| Compound | Space group | Functional | Remark | Result |
|---|---|---|---|---|
| ScMg2Au3 | P4/mmm | r2SCAN | metallic, and in good metals electrons carry most of the heat | bulk over shear modulus 2.56; longitudinal sound speed 3.72 km/s; transverse sound speed 1.88 km/s; mean sound speed 2.11 km/s; Debye temperature 239 K; minimum lattice thermal conductivity 0.60 W/(m K) |
| Hf2NiP2 | P6_3/mmc | r2SCAN | - | shear modulus 94.4 GPa; Young's modulus 241 GPa; Poisson ratio 0.27; density 10.2 g/cm³; hydrostatic bulk modulus 174 GPa; universal anisotropy index 0.29 |
| Ta2Cr4C3As3 | C2/c | r2SCAN | - | volume 12.9 Å³ per atom |
| Y2ScRhAl3Si2 | Amm2 | r2SCAN | - | permittivity at 633 nm (ε1) 10; permittivity at 633 nm (ε2) 21 |